Task: estimate the r²SCAN+D3(BJ) result for silicon carbide (Cmmm, No. 65) (+1.6% biaxial strain parallel to (001)).
Answer: longest C bond length in the first coordination shell 1.374 Å and εzz (z normal to the (001) plane) -0.398 %